Simulation summary

| formula | space group | functional | K_0 [GPa] |
|---|---|---|---|
| monoclinic Fe6Co | C2/m | PET-OMat-S (machine-learned potential) | 143 |